RhCl(PF₃)₂* dissociation to Rh(PF₃)₂* + Cl* on CH₃/Rh(211) with 7.9 CH₃ species/nm², surface cell area 1.78 nm²
functional: rev-vdW-DF2
remark: the barrier may be too high, as the path starts above the reactants' lowest state; the saddle has no imaginary mode on a rigid slab; the layer rearranges into a higher form than its reference, and a lower one may exist; the search may have missed a lower arrangement of the layer
Rh-Cl distance in the transition state (breaking bond): 3.21 Å
net Bader charge on the adsorbate in the transition state: -0.49 e
zero-point correction to the forward barrier: 0.00 eV